* Ag2CuPO4 (P1, triclinic), -0.8% uniaxial strain along [001]: r2SCAN hole effective mass mh* harmonically averaged over directions 2.670 m₀, strain energy Es 0.251 meV per atom, uniaxial tensile stress (negative in compression) -0.482 GPa
* Na5BiO5 (C2/m, monoclinic): r2SCAN (remark: doubtful) hole effective mass mh* harmonically averaged over directions 3.903 m₀
* LiVPtHg (F-43m): LDA hole effective mass mh* harmonically averaged over directions 0.241 m₀, G_VRH 36.90 GPa, Hill-averaged Young's modulus 102.8 GPa, c11 179.5 GPa, c12 152.1 GPa
* C12H28NiP2Se4 (P21/c, monoclinic), at 4.5 GPa: rVV10 (remark: doubtful: the cell isn't fully relaxed) hole effective mass mh* harmonically averaged over directions 7.826 m₀
* Sr2CaZr3O9 (Pm): PBEsol (remark: doubtful) hole effective mass mh* harmonically averaged over directions 3.063 m₀
* KAg2PCl6 (R3, rhombohedral): TASK (remark: doubtful) hole effective mass mh* harmonically averaged over directions 2.651 m₀
* LaAgF4 (P4/mmm): PBEsol (remark: doubtful) hole effective mass mh* harmonically averaged over directions 6.448 m₀
* CaSbS3 (R-3, rhombohedral): rev-vdW-DF2 hole effective mass mh* harmonically averaged over directions 1.790 m₀
* ordered Mg0.25Cd0.5Zn0.25Se (P1, triclinic): PBEsol hole effective mass mh* harmonically averaged over directions 0.299 m₀
* ordered GaTe0.5Se0.5 (P3m1, trigonal), P3m1 order with 33% unlike pairs: MS1 hole effective mass mh* harmonically averaged over directions 0.292 m₀
* ordered Ba0.5Sr0.5Ge2O3 (Amm2, orthorhombic): TASK hole effective mass mh* harmonically averaged over directions 0.577 m₀
* CaMg5Se6 (C2/m, monoclinic), +1.6% biaxial strain in the (100) plane, other dimensions held: WC hole effective mass mh* harmonically averaged over directions 0.367 m₀, strain energy Es 4.992 meV per atom, avg. in-plane stress (+ = tension) 2.261 GPa